{"formula": "Lu3Pt5Sn2", "sg": "P6_3/mmc", "xc": "DFT (r2SCAN)", "net magnetic moment [μB per atom]": 0.00}
{"formula": "Be3N3Ta", "sg": "P-6m2", "xc": "DFT (PBE)", "density [g/cm³]": 7.41, "energy above competing phases [meV/atom]": 30, "cohesive energy [eV/atom]": 6.07}
{"formula": "NaSrOsTcO6", "sg": "P21", "xc": "DFT (r2SCAN)", "theoretical least direct gap [eV]": 0.84}
{"formula": "SbTi7", "sg": "Im-3m", "xc": "DFT (PBE)", "net magnetic moment [μB per atom]": 0.00}